Computed values

Within r2SCAN shifted to the HSE06 gap, Ba3 Ca1 O9 Pu2 (space group P3̄m1) is found to have a photon energy at which the direct absorption coefficient reaches 1 μm⁻¹ of 3.06 eV, a calculated onset energy in excess of the band gap Eg of 0.04 eV, a photon energy at which the direct absorption coefficient reaches 10 μm⁻¹ of 4.61 eV, a direct optical absorption coefficient α at λ = 589 nm of 0.00 per μm and a photovoltaic efficiency limit of a 0.5 μm film from direct optical transitions of 2.2 %.
Within r2SCAN meta-GGA, Co5 Fe11 (space group P4/mmm) is found to have a resistivity–mean free path product along the worst axis of 11.2 ×10⁻¹⁶ Ω m² and a transport spin polarisation of 76 %.
AgBSe2 (space group C2/m) was studied in r2SCAN+rVV10, where its principal EFG component Vzz at the Ag site equals -16.0 ×10²¹ V/m², its quadrupole asymmetry parameter for silver equals 0.32, its principal EFG component Vzz at the B site equals 2.46 ×10²¹ V/m², its quadrupole asymmetry parameter for boron equals 0.12, its magnitude of e²qQ/h at the B site equals 2.42 MHz and its frequency of the uppermost B NQR line equals 1.21 MHz.
Within r2SCAN+rVV10, Ag2 Cd1 Cl9 K3 (space group P3̄m1) is found to have a cell volume per atom of 26.1 Å³/atom.
Within r2SCAN meta-GGA, Co1 Rh3 V2 (space group Cmmm) is found to have an interband ε2 at 3 eV of 26 and an interband ε2 at 5 eV of 7.9.
Within r2SCAN meta-GGA, Nb1 Sb1 V2 (space group Ama2) is found to have a Nb–V nearest-neighbor distance of 2.52 Å, a smallest vanadium–vanadium separation d_min of 2.52 Å and a V–Sb nearest-neighbor distance of 2.77 Å.
C12H20Ca2CuN6O22 (space group P-1) was studied in r2SCAN+U+rVV10, where its depth of the opposite-spin VBM below the overall VBM equals 0.24 eV and its CBM offset between the two spin channels equals 0.28 eV.
Within r2SCAN meta-GGA, La2Pt3Au4 (space group Fmmm) is found to have a plasma frequency of 3.04 eV, a vF,rms of 4.17 ×10⁵ m/s, a ρ·λ of 24.0 ×10⁻¹⁶ Ω m², a smallest principal plasma frequency of 2.96 eV, a maximum plasma frequency of 3.12 eV and a ρλ along the most favorable axis of 22.7 ×10⁻¹⁶ Ω m².
Within r2SCAN meta-GGA, Au10 Ba1 In2 (space group Fmmm) is found to have an enthalpy of formation of -0.25 eV atom⁻¹.
Within r2SCAN meta-GGA, Nb15 Rh1 (space group Pm3̄m) is found to have a cell volume per atom of 17.7 Å³/atom.
ZnSc2Te4 (space group Fd-3m) was studied in r2SCAN+rVV10, where its elastic stiffness C11 equals 75.7 GPa, its elastic stiffness C12 equals 42.4 GPa and its elastic stiffness C44 equals 26.2 GPa.
Y2Ir2Ag (space group Immm) was studied in r2SCAN meta-GGA, where its smallest iridium–iridium separation d_min equals 2.49 Å, its Ir–Ag nearest-neighbor distance equals 2.77 Å and its Y–Ir nearest-neighbor distance equals 2.87 Å.